r²SCAN+rVV10 gives an orthorhombic (Pca2_1) Hf$_{0.5}$Zr$_{0.5}$O$_2$(001) ferroelectric capacitor with Ru(0001) electrodes at zero bias (8 cation planes thick, ordered alloy, hcp Ru strained to fit the film, abrupt single-domain model, polarization counted from cubic fluorite, at the interface that the polarization points away from) (remark: not checked against measurements; the electrode is strained by up to 5.9%) a number of contacts from film Hf to electrode Ru, normalized by interface area of 12.6 per nm², a min. contact length (film Hf to electrode Ru) of 3.08 Å and an average length of interfacial contacts between Hf atoms of the film and Ru atoms of the electrode of 3.54 Å.